First-principles data

hexagonal TaSi2(10-10)/tetragonal CuGaSe2(110) was studied in r2SCAN+rVV10 (remark: this method failed a lab check: work of separation), where its work of separation W_sep equals 1.58 J/m².
Within r2SCAN+rVV10, hexagonal WSe2(0001)/hexagonal CuI(0001)A is found to have a work of separation W_sep of 0.26 J/m², a shortest interatomic distance across the interface of 2.49 Å and an interface dipole Δ of -0.98 eV.
cubic BN(110)/rhombohedral BaTiF6(10-10) was studied in r2SCAN+rVV10, where its work of separation W_sep equals 0.62 J/m², its shortest interatomic distance across the interface equals 1.49 Å and its interface dipole Δ equals 1.59 eV.
Within r2SCAN+rVV10, the Pt(111)/Si-terminated La2SiO5(010) (X1 oxyorthosilicate structure) interface (remark: this method failed a lab check: a work of adhesion's change between two substrates) is found to have a work of separation W_sep of 1.03 J/m², a work of adhesion (capped at twice the metal surface energy) of 1.03 J/m² and an equilibrium contact angle of 121 °.
Within r2SCAN+rVV10, Cmcm ScGe2(010) on P63/mcm Hf5Al3N(10-10) is found to have a work of separation W_sep of 3.26 J/m², a shortest interatomic distance across the interface of 2.42 Å and a contact potential difference Φ(ScGe2) − Φ(Hf5Al3N) of 0.33 eV.
P21/c GeS2(001) on P3121 Se(10-10) was studied in r2SCAN+rVV10, where its work of separation W_sep equals 0.20 J/m², its shortest interatomic distance across the interface equals 3.30 Å and its interface dipole Δ equals -0.03 eV.
orthorhombic PtGe2(010)/TiSi2(111) [Fddd] was studied in r2SCAN+rVV10, where its work of separation W_sep equals 1.94 J/m², its shortest interatomic distance across the interface equals 2.34 Å and its contact potential difference Φ(PtGe2) − Φ(TiSi2) equals 0.20 eV.
Pna21 LiB3O5(100) on R-3m RbHoS2(10-14) was studied in r2SCAN+rVV10, where its work of separation W_sep equals 0.54 J/m², its shortest interatomic distance across the interface equals 2.23 Å and its interface dipole Δ equals -1.41 eV.
B2 PrMg(110)/B1 NaI(110) was studied in r2SCAN+rVV10 (remark: this method failed a lab check: work of separation), where its work of separation W_sep equals 0.53 J/m².
grossite CaAl4O7(100)/orthorhombic Bi2TeO6(110) was studied in r2SCAN+rVV10, where its work of separation W_sep equals 2.29 J/m², its shortest interatomic distance across the interface equals 1.77 Å and its interface dipole Δ equals -1.53 eV.
Within r2SCAN+rVV10, cubic PbSe(100)/zinc-blende ZnTe(100), lattice match 2 is found to have an ideal work of separation of 0.61 J/m², a shortest interatomic distance across the interface of 2.49 Å and an interface dipole Δ of -0.69 eV.
P4/nmm LaSF(001) on P42/mnm GeO2(100) was studied in r2SCAN+rVV10, where its work of separation W_sep equals 0.26 J/m², its shortest interatomic distance across the interface equals 3.11 Å and its interface dipole Δ equals -0.17 eV.
Within r2SCAN+rVV10, tetragonal LaOBr(001)/tetragonal HfO2(001) is found to have a work of separation W_sep of 0.22 J/m², a shortest interatomic distance across the interface of 2.99 Å and an interface dipole Δ of -0.20 eV.
Within r2SCAN+rVV10, cubic Cu3Au(100)/trigonal HfS2(0001) (remark: this method failed a lab check: work of separation) is found to have a work of separation W_sep of 1.16 J/m².
wolframite-type NiWO4(120)/rhombohedral LiCoO2(0001) was studied in r2SCAN+rVV10, where its work of separation W_sep equals 1.19 J/m², its shortest interatomic distance across the interface equals 1.91 Å and its interface dipole Δ equals 2.89 eV.
the RuAl(110)/WSi2(001) (molybdenum disilicide structure) interface was studied in r2SCAN+rVV10 (remark: this method failed its lab check), where its work of separation W_sep equals 4.15 J/m², its work of adhesion (capped at twice the metal surface energy) equals 4.15 J/m² and its equilibrium contact angle equals 57 °.